Simulation summary

vdW-DF2 gives the (112̄0) face of SrCrF₆ (strontium chromium fluoride) [#166] (7.1-Å-thick slab) (remark: doubtful: it includes the strain energy of another functional's geometry) a surface energy γ of 0.28 J m-2. DFT-PBEsol gives intermetallic Cu₃NiAl₄ [#123] a density of states within about 0.4 eV of the Fermi energy of 0.239 states/eV per atom and a max. Γ phonon freq. (computed cell) of 352.7 cm^-1. r2SCAN+rVV10 gives the (001) face of PbAl₂TiO₆ (lead aluminum titanium oxide) [#15] (5.5-Å-thick slab) an E_vac − E_CBM of 2.90 eV. DFT (LDA) predicts that the (010) face of Hf₃ZrC₂N₂ [#12] (8.1-Å-thick slab) (remark: doubtful: it includes the strain energy of another functional's geometry) has a surface energy γ of 3.66 J m-2. LAK predicts that RbCdInI5Br [P1] (remark: doubtful: it includes the strain energy of another functional's geometry) has a heat of formation of -1.14 eV/atom. DFT-HSE06 predicts that Srᵢ⁰ in BaSrMn₂O₅ (barium strontium manganese oxide) [#123] (36-atom cell, chemical potentials of the pure elements) (remark: not the ground state; doubtful: it includes the strain energy of another functional's geometry) has a defect formation enthalpy ΔHf of 2.55 eV. DFT-r2SCAN predicts that the (001) face of MoCoGe (molybdenum cobalt germanide) [#62] (6.9-Å-thick slab) has a surface energy γ of 2.38 J m-2. DFT-r2SCAN predicts that the (10-10) surface of Ba2MgAu6Si [R-3m] (7.8 Å film) has a nearest-neighbor distance averaged over all atoms of 2.693 angstrom, a film thickness measured between the outermost atomic centers of 7.104 angstrom and a smallest interatomic separation of 2.415 angstrom.